{"compound": "monoclinic LuScTl2Se4", "space_group": "P2/m, No. 10", "method": "TASK", "hole eff. mass (directional harmonic avg.) [m0]": 0.290}
{"compound": "LiNaAl2Se4", "space_group": "I-42m", "system": "on the lattice of LiAgAl2Se4", "method": "r2SCAN", "bulk modulus B [GPa]": 50}
{"compound": "tetragonal BeCAs2", "space_group": "I-42d, No. 122", "method": "PET-OMat-S (machine-learned potential)", "Hill-averaged shear modulus GH [GPa]": 35.01, "Young's modulus (Voigt–Reuss–Hill average) [GPa]": 93.05, "C11 [GPa]": 152.1, "C12 [GPa]": 62.37, "C13 [GPa]": 42.87, "C33 [GPa]": 219.2}
{"compound": "cubic YPo", "space_group": "Fm-3m, No. 225", "method": "HSE06", "remark": "without LO-TO splitting", "highest-frequency Γ mode without LO–TO splitting [1/cm]": 150}
{"compound": "orthorhombic Li3NbS2Se2", "space_group": "Cmm2, No. 35", "system": "(100) in-plane biaxial strain of +0.8%", "method": "HSE06", "lattice parameter along the a axis [Å]": 8.446, "lattice parameter b [Å]": 9.063, "unit-cell parameter c [Å]": 6.230, "mass per unit volume [g cm⁻³]": 2.339, "mean nearest-neighbour (NN) spacing [Å]": 2.390, "min. Nb–1NN distance [Å]": 2.258}
{"compound": "trigonal Hf5S2Se6Te2", "space_group": "P3m1, No. 156", "system": "(0001)-plane biaxial strain: +2.4%, cell clamped out of plane", "method": "r²SCAN+D3(BJ)", "remark": "doubtful: the gap is so narrow that the bands may be crossed or inverted", "computed direct band gap [eV]": 0.590}
{"compound": "monoclinic WTaMoCo5", "space_group": "Cm, No. 8", "method": "PBEsol", "mass per unit volume [g cm⁻³]": 12.90, "mean nearest-neighbour (NN) spacing [Å]": 2.463, "lattice parameter along the a axis [Å]": 8.386, "lattice parameter b [Å]": 5.191, "unit-cell parameter c [Å]": 6.116, "angle between the a and c axes of the conventional cell [deg]": 133.1}
{"compound": "CoP2O6", "space_group": "P-31m", "system": "on the lattice of CoAs2O6", "method": "PBEsol", "magnetization M [μ_B/atom]": 0.33}
{"compound": "MnCo3Al2", "space_group": "P-3m1", "system": "+1.5% uniaxial strain along [0001]", "method": "PBEsol", "average transverse strain [%]": -0.282}
{"compound": "monoclinic MnRhCl6", "space_group": "C2, No. 5", "system": "parallel spin alignment", "method": "LDA", "magnetization M [μ_B/atom]": 0.50}
{"compound": "orthorhombic CuTa2O6 (copper(II) tantalate)", "space_group": "Cmmm, No. 65", "method": "PBEsol", "E_form [eV per atom]": -2.32}
{"compound": "trigonal Mn6SSe4Te", "space_group": "P3m1, No. 156", "method": "LDA", "magnetization M [μ_B/atom]": 2.43}